Calculated properties

SiO2 on Si(001), Si dangling bond (backed by three Si, a model of the Pb1 centre) with Al in place of the Si near the interface, 0.7 Å into the Si from interface 2
functional: hybrid DFT (HSE06)
remark: one site in one model; a hybrid's energy for a metal is a doubtful reference; not checked against measurements
passivation reaction energy (negative if exothermic) exchanging atoms with fcc Al and Si (Fermi level at mid-gap of Si): -0.22 eV

Si dangling bond (backed by two Ge and one Si) with Al in place of the Si near the interface of HfO2/SiO2 on Si0.75Ge0.25(001) strained to Si, 0.6 Å inside Si₀.₇₅Ge₀.₂₅ from its lower (001) interface with SiO₂ (interface 4)
functional: HISS
remark: one site in one model; the defect moves or rebonds away from this site; a hybrid's energy for a metal is a doubtful reference; not checked against measurements
passivation reaction energy (negative if exothermic) exchanging atoms with fcc Al and Si (Fermi level at mid-gap of Si0.75Ge0.25): -0.26 eV